Calculated properties

compound & symmetry & theory & calculated band gap [eV] \\
\hline
Ga3AlP2As2 & P-4m2 & GW (G0W0 from PBEsol) & 1.8 \\